Computed values

harmonic transition-state theory on RPBE//rev-vdW-DF2 gives the reaction Rh(CH2CHCHCH2)(Cp)* → Rh(CH2CHCCH2)(Cp)* + H* on Rh(111) precovered with 12.7 H per nm² (1.57 nm² cell) (remark: the barrier may be too high, as the path starts above the reactants' lowest state; may be too fast, as any rise to the separated fragments isn't counted) a log10 γ (reaction probability per gas-phase collision with the surface, no blocking by the layer, 300 °C) of -23.0.